Simulation summary

* Li$_2$BeCl$_4$ (P-3m1, No. 164): r2SCAN0 net magnetic moment μ 0.00 Bohr magnetons per atom
* Bi$_2$ZnTiO$_6$ (P1, No. 1): G0W0 with spin-orbit coupling calculated energy band gap 4.55 eV
* Cr2N (P-31m): DFT (r2SCAN) ρ 6.36 g/cm3, decomposition energy (negative if stable) 138 meV per atom, cohesive energy 4.36 eV per atom, density of states at the Fermi level 0.42 per eV per atom [experimental value: density 6.51 g/cm³ (hexagonal, theoretical), cohesive energy 4.78 eV per atom (hexagonal, atomization enthalpy at 298 K, thermochemical cycle)]
* Co2PtS3 (P42/mmc): r2SCAN+rVV10 highest magnetic moment on any atom 2.08 μB, net magnetization 0.00 T, magnetic energy difference ΔE = E$_{other}$ − E$_{FM}$ (lowest-energy other order) -169 meV per magnetic atom
* Fe$_3$CoAs$_4$ (P2$_1$/m, No. 11): DFT (r2SCAN) E$_{form}$ -0.12 eV per atom
* Ni$_2$O$_3$ (Fddd, No. 70): r2SCAN+U highest magnetic moment on any atom 1.63 μB, net magnetization 0.00 T, magnetic energy difference ΔE = E$_{other}$ − E$_{FM}$ (lowest-energy other order) -11 meV per magnetic atom
* CoS$_2$ (Pnnm, No. 58): DFT (r2SCAN) E$_{form}$ -0.46 eV per atom [experimental value: CoS2 (Pa-3): formation enthalpy -153.2 kJ/mol, or -0.5293 eV/atom (298 K)]
* SrYPd$_2$Bi$_3$ (P4/nmm, No. 129): DFT (r2SCAN) net magnetic moment μ 0.00 Bohr magnetons per atom
* Sr$_3$V$_2$MoGe$_3$ (Pmm2, No. 25): DFT (r2SCAN) ρ 5.15 g/cm3, decomposition energy (negative if stable) 132 meV per atom, cohesive energy 3.96 eV per atom, density of states at the Fermi level 0.33 per eV per atom
* Mn$_4$NiRhAlGe (Pmm2, No. 25): DFT (r2SCAN) V/N 13.4 Å3/atom
* LiFe2O2(BO3) (Pbam): r2SCAN+U bulk modulus 145 GPa
* NiSbO(PO4) (P21/c): r2SCAN+U+rVV10 ρ 4.87 g/cm3, decomposition energy (negative if stable) 29 meV per atom
* AlSnN (P-3m1, No. 164): r2SCAN+rVV10 ρ 5.32 g/cm3, cohesive energy 4.57 eV per atom, density of states at the Fermi level 0.29 per eV per atom
* Cu$_2$NiWS$_6$ (P2/c, No. 13): r2SCAN+rVV10 net magnetic moment μ 0.00 Bohr magnetons per atom
* Tl$_2$MoO$_6$ (Pbcn, No. 60): DFT (r2SCAN) ρ 8.20 g/cm3, cohesive energy 4.34 eV per atom
* LuSc$_2$V$_3$Ge$_3$ (Immm, No. 71): DFT (r2SCAN) highest magnetic moment on any atom 1.99 μB, net magnetization 0.00 T, absolute value of the spin polarization at E$_F$ 0.00 %
* CuFe2O2F4 (P42/mnm): r2SCAN+U+rVV10 maximum altermagnetic spin splitting 0.46 eV, mean altermagnetic spin-splitting energy ⟨ΔE⟩ 0.091 eV, energy by which the lowest altermagnetic ordering is favored over its best non-AM competitor 13.9 meV per magnetic atom
* Ti$_2$MoFe$_6$ (P-3m1, No. 164), (01-13) facet: DFT (r2SCAN) E$_{vac}$ − E$_F$ 4.60 eV
* LiV$_2$OF$_7$ (C2/m, No. 12): r2SCAN+U+rVV10 V/N 10.5 Å3/atom
* B20 CoSi: DFT (r2SCAN) net magnetic moment μ 0.00 Bohr magnetons per atom
* AlVO(BO$_3$) (P2$_1$/c, No. 14): r2SCAN+DMFT at 600 K magnetic-ion contribution to the states at the poorer edge of the DMFT gap (0 if there is no gap or a wide band sets it) 42 %
* MgNi$_4$Zn$_3$ (I4/mmm, No. 139): DFT (r2SCAN) ρ 7.91 g/cm3, decomposition energy (negative if stable) 29 meV per atom, cohesive energy 3.30 eV per atom, density of states at the Fermi level 0.29 per eV per atom
* Co$_4$Ga (I4/m, No. 87): DFT (r2SCAN) net magnetic moment μ 1.34 Bohr magnetons per atom
* Na$_3$AcBi$_2$Se$_6$ (C2/m, No. 12): hybrid DFT (HSE06) calculated smallest direct gap 2.82 eV